Calculated properties

Q: What does DFT (r2SCAN) give for an O atom (bonded to 3 In and 1 Zn; 2.59 Å from the defect) at an O vacancy holding one H (charge -1; as H on metal; the missing O was bonded to 2 In, 1 Ga and 1 Zn; nearest metals Zn at 2.0 Å, Ga at 2.1 Å, In at 2.3 Å, In at 2.5 Å and In at 3.2 Å) in amorphous In-Ga-Zn oxide (In:Ga:Zn = 3:1:1) (remark: such values missed their lab check; a learned potential made the glass; it may ionize in a larger cell; metals trap two of the electrons, and in HSE06 such forms are almost never as stable as charge +1)?
A: The oxygen-17 quadrupolar coupling C_Q is 2.22 MHz and the EFG tensor asymmetry is 0.88.

Task: estimate the DFT (r2SCAN) result for a Ga atom (with a share of the trapped electrons; neighbours O at 1.93, 2.03, 2.03 and 2.07 Å; nearest metal Ga at 2.60 Å; 1.21 Å from the defect) at an O vacancy with one H 3.7 Å away (charge -1; as H on metal; the missing O was bonded to 1 In, 1 Ga and 2 Zn; the metals nearest to the vacant site are Ga at 1.2 Å, Ga at 1.7 Å, Ga at 2.8 Å, Zn at 3.0 Å and In at 3.3 Å) in amorphous InGaZnO4 generated with a cooling rate of 3 K/ps (remark: a learned potential made the glass; it may ionize in a larger cell; metals trap two of the electrons, and in HSE06 such forms are almost never as stable as charge +1).
Answer: defect-induced increase in the s-electron population of the atom's sphere 0.08